PBE run on (001) cubic Mg3 Ru2 surface (space group P4_132), 7.0 Å slab finished: surface energy = 1.39 J/m²